formula  symmetry  theory  result  experiment
alpha-Fe2O3  -  r²SCAN+U+rVV10  density 5.27 g/cm³; energy above competing phases -119 meV/atom  density 5200 kg/m³, or 5.2 g/cm³ (hematite, 293 K)
Ti5VC6  C2/m, No. 12  DFT (r2SCAN)  density 5.07 g/cm³; energy above competing phases 6 meV/atom; cohesive energy 7.06 eV/atom; states at Fermi level 0.22 per eV per atom  -
Ti5Te  C2/m, No. 12  DFT (r2SCAN)  density 5.69 g/cm³; energy above competing phases 52 meV/atom; cohesive energy 4.53 eV/atom; states at Fermi level 0.71 per eV per atom  -
Sc3Zr2  C2/m, No. 12  DFT (r2SCAN)  density 4.36 g/cm³; energy above competing phases 36 meV/atom; cohesive energy 4.67 eV/atom; states at Fermi level 0.82 per eV per atom  -
Hf2C  R-3m  DFT (r2SCAN)  density 12.50 g/cm³; energy above competing phases 38 meV/atom; cohesive energy 7.52 eV/atom; states at Fermi level 0.65 per eV per atom  -
SmMn2Ge2  I4/mmm, No. 139  DFT (r2SCAN)  density 7.23 g/cm³; energy above competing phases -111 meV/atom; states at Fermi level 0.47 per eV per atom  -
Co5Ni7  P4/mmm, No. 123  DFT (r2SCAN)  density 9.20 g/cm³; energy above competing phases 18 meV/atom; cohesive energy 4.69 eV/atom; states at Fermi level 0.83 per eV per atom  -
YTa3C4  Cmmm, No. 65  DFT (r2SCAN)  density 11.74 g/cm³; energy above competing phases 35 meV/atom; cohesive energy 7.94 eV/atom; states at Fermi level 0.27 per eV per atom  -
Li4Ni3Sn(PO4)4  Pm, No. 6  r²SCAN+U+rVV10  density 3.94 g/cm³; energy above competing phases 60 meV/atom  -
Ag3BO3  R32, No. 155  DFT (r2SCAN)  density 6.79 g/cm³; energy above competing phases 58 meV/atom; cohesive energy 4.30 eV/atom; states at Fermi level 0.14 per eV per atom  -
CuMg2InS4  I-42m  DFT (r2SCAN)  density 3.37 g/cm³; energy above competing phases 27 meV/atom; cohesive energy 3.82 eV/atom  -
Li2Pd  P6/mmm, No. 191  DFT (r2SCAN)  density 4.82 g/cm³; energy above competing phases -23 meV/atom; cohesive energy 2.76 eV/atom; states at Fermi level 0.23 per eV per atom  -